| formula | space group | case | experimental value | functional | result |
|---|---|---|---|---|---|
| L12 PdCu3 | Pm-3m | - | a = 3.65 Å (L1_2) | r2SCAN meta-GGA | a-axis lattice constant 3.672 angstrom; theoretical density 9.963 g/cm3; average nearest-neighbor distance ⟨dNN⟩ 2.596 angstrom; shortest Cu–X distance (X in the first shell) 2.596 angstrom; maximum distance from Cu to its first-shell neighbors 2.596 angstrom |
| Cu2Ba2STeSe | Cm | under biaxial strain of +2% in the (001) plane | - | PET-MAD-S 1.6 (machine-learned potential) | energy difference ΔE with respect to the unstrained lattice 4.020 meV per atom; half-trace of the in-plane stress tensor (compression negative) 1.208 GPa |
| W5Ta4 | P-3m1 | - | - | HISS | average DOS within approximately ±0.2 eV of the Fermi level 0.503 states/eV per atom |
| La6As2Se3S | C2 | - | - | HSE06 hybrid DFT | heat of formation -2.14 eV/atom |